Simulation summary

Calculations on Ge(111), with one H on each top Ge atom, after adsorbing 21.7 O per nm² (1.25 nm² cell) with r2SCAN+rVV10 (remark: a rebuilt layer, which a real surface needn't reach) yield a pre-modification mean Bader charge, lifted surface Ge bonded to 4 added O of 0.31 e and a post-modification mean Bader charge, lifted surface Ge bonded to 4 added O of 2.51 e.

With LAK on r2SCAN geometries, we obtain for an O atom (bonded to 2 Ga and 1 Zn; 3.94 Å from the defect) at interstitial H (charge +1; as a hydroxyl; nearest metals Zn at 2.2 Å, Ga at 2.3 Å, Zn at 2.4 Å, Zn at 2.6 Å and Ga at 2.6 Å) in a-Ga-Zn-O (cation ratio Ga:Zn = 1:1) (remark: such values missed their lab check; a learned potential made the glass) a ¹⁷O NMR quadrupolar coupling parameter C_Q of 4.22 MHz.